Crystal	Symmetry	Case	Functional	Remark	Result
nickel monoaluminide	Pm$\bar{3}$m, No. 221	C bound to the Ni vacancy, carbon with 1 Ni and 4 Al in its coordination shell	r2SCAN meta-GGA	-	net Bader charge of carbon -2.41 e; V$_{Bader}$(C) 15.5 Å³
(0001)-oriented β-Si$_{3}$N$_{4}$ with surface concentrations of 6.0 × 10¹⁴ NH$_{2}$/cm² and 6.0 × 10¹⁴ NH/cm²	-	C atom (in C2F3O2, which has no bond to the surface; bonded to 2 O and C) of reacted CF3COOH (split into C2F3O2 (with no bond to the surface) and H (on N)), coverage 0.67 × 10¹⁴ cm⁻²	r2SCAN on r2SCAN+rVV10 geometries	other products may be lower; less sure, as electrons probably drifted into a level that the hole pulls down	Bader charge on core-ionised C, counting the hole's positive charge 0.62 e; adsorbate Bader electron gain in the core-hole state (overstates charge transfer) 0.14
amorphous SiO$_{2}$ bearing 4.1 OH groups per square nanometer	-	C atom (bonded to 3 H and C; one of 3 alike) of intact adsorbed AlEt3, coverage 0.69 × 10¹⁴ cm⁻²	r2SCAN on r2SCAN+rVV10 geometries	one small patch, and a learned potential made the glass; the surface is metastable, as it has a lower form; at best metastable, as a reacted form is lower	Bader charge on C in the ground state 0.01 e; Bader charge on core-ionised C, counting the hole's positive charge -1.08 e; adsorbate Bader electron gain in the core-hole state (overstates charge transfer) 0.05; range of initial-state C 1s core-level shifts among like atoms (max − min) 0.28 eV
hexagonal boron nitride	-	C-for-B substitution (C$_{\mathrm{B}}$), at the measured lattice, charge +1, atom: C with 3 N at 1.37 Å, part of the defect	r2SCAN meta-GGA	-	ground-state Bader charge of C 1.65 e
bare NiSi (010) substrate (Pnma axes, b < a, c)	-	C atom (bonded to 3 H and N; one of 6 alike) of intact adsorbed SiH(NMe2)3, coverage 0.89 × 10¹⁴ cm⁻²	r2SCAN on r2SCAN+rVV10 geometries	the thin slab distorts; the surface is metastable, as it has a lower form; at best metastable, as a reacted form is lower	Bader charge on C in the ground state 0.38 e; range of initial-state C 1s core-level shifts among like atoms (max − min) 0.55 eV
clean C54-TiSi$_{2}$(001) slab	-	C atom (bonded to 3 H and N; one of 3 alike) of intact adsorbed NMe3, coverage 0.64 × 10¹⁴ cm⁻²	r2SCAN on r2SCAN+rVV10 geometries	the thin slab distorts; the surface is metastable, as it has a lower form	Bader charge on C in the ground state 0.27 e; Bader charge on core-ionised C, counting the hole's positive charge -0.83 e; adsorbate Bader electron gain in the core-hole state (overstates charge transfer) 0.31; range of initial-state C 1s core-level shifts among like atoms (max − min) 0.11 eV
adsorbate-free Ru (0001) facet	-	C atom (bonded to 2 H, C and Ru; one of 2 alike) of intact adsorbed tricarbonyl(2,3-dimethylbutadiene)ruthenium, coverage 0.99 × 10¹⁴ cm⁻²	r2SCAN on r2SCAN+rVV10 geometries	at best metastable, as a reacted form is lower	Bader charge on C in the ground state -0.18 e
bare GaN(10-10)	-	C atom (in CH3; bonded to 3 H, and to Ga of the surface) of reacted InMe3 (split into CH3In (on Ga and N), CH3 (on N) and CH3 (on Ga)), coverage 1.01 per nm²	r2SCAN on r2SCAN+rVV10 geometries	other products may be lower	Bader charge on C in the ground state -0.37 e; Bader charge on core-ionised C, counting the hole's positive charge -1.23 e; adsorbate Bader electron gain in the core-hole state (overstates charge transfer) 0.36
Si(100)-(2×1) with two Cl atoms per dimer, one at each end	-	C atom (bonded to H, C and N; one of 2 alike) of intact adsorbed 1,3-dimethylimidazol-2-ylidene, coverage 0.85 × 10¹⁴ cm⁻²	r2SCAN on r2SCAN+rVV10 geometries	a bond of the surface opens	Bader charge on C in the ground state 0.29 e
gaseous (2,4-dimethylpentadienyl)(ethylcyclopentadienyl)ruthenium (Ru(EtCp)(dmpd))	-	C atom (bonded to 3 C and Ru; C-C 1.42 to 1.50 Å, C-Ru 2.23 Å), in the isolated-molecule limit	r2SCAN on r2SCAN+rVV10 geometries	-	Bader charge on C in the ground state -0.11 e; Bader charge on core-ionised C, counting the hole's positive charge -1.21 e
adsorbate-free W (110) facet	-	C atom (in C2H5; bonded to 3 H and C, and to W of the surface) of reacted ZnEt2 (split into C2H5Zn (on W) and C2H5 (on W)), coverage 0.88 × 10¹⁴ cm⁻²	r2SCAN on r2SCAN+rVV10 geometries	other products may be lower	Bader charge on C in the ground state -0.06 e; Bader charge on core-ionised C, counting the hole's positive charge -1.12 e; adsorbate Bader electron gain in the core-hole state (overstates charge transfer) 0.60
hydroxylated monoclinic HfO$_{2}$($\bar{1}$11) surface (2.3 terminal OH/nm², 2.3 bridging OH/nm²)	-	C atom (in C6H6N; bonded to N and 2 C) of the adsorbed product of the step OH* + aniline → NHPh* + H2O, coverage 0.76 × 10¹⁴ cm⁻²	r2SCAN on r2SCAN+rVV10 geometries	the product may have lower forms	Bader charge on C in the ground state 0.44 e; Bader charge on core-ionised C, counting the hole's positive charge -0.82 e; adsorbate Bader electron gain in the core-hole state (overstates charge transfer) 0.19
Mo(110) surface with a 1/2 ML (2×1) oxygen overlayer in threefold sites	-	C atom (bonded to H, 2 C and Hf; one of 5 alike) of intact adsorbed HfCp(NMe2)3, coverage 0.89 × 10¹⁴ cm⁻²	r2SCAN on r2SCAN+rVV10 geometries	at best metastable, as a reacted form is lower; the hole is probably overscreened in this small cell; a charge-transfer final state, so the main line may lie higher	Bader charge on core-ionised C, counting the hole's positive charge -1.31 e; adsorbate Bader electron gain in the core-hole state (overstates charge transfer) 0.59
hydroxyl-terminated wurtzite ZnO(0001) with bridging OH at a surface density of 5.6 nm⁻²	-	C atom (in C2H5O3Zn; bonded to 2 H, O and C) of the adsorbed product of the step O-ZnEt* + O3 → O-Zn(CH2CH2-OOOH)* (earlier: ZnEt2 binds at O-H and loses Et as C2H6), coverage 0.92 × 10¹⁴ cm⁻²	r2SCAN on r2SCAN+rVV10 geometries	the slab has an unscreened polarization field; the product may have lower forms	Bader charge on C in the ground state 0.45 e; Bader charge on core-ionised C, counting the hole's positive charge -0.61 e; adsorbate Bader electron gain in the core-hole state (overstates charge transfer) 0.17
alpha-Al2O3	R-3c	C on Al's site next to Si on Al's site, charge +2, atom: C with 3 O at 1.30 Å, part of the defect	r2SCAN meta-GGA	-	ground-state Bader charge of C 2.31 e
gaseous tetraethoxozirconium (Zr(OEt)4)	-	C atom (bonded to 3 H and C; one of 4 alike), in the isolated-molecule limit	r2SCAN on r2SCAN+rVV10 geometries	-	Bader charge on C in the ground state -0.01 e; Bader charge on core-ionised C, counting the hole's positive charge -1.11 e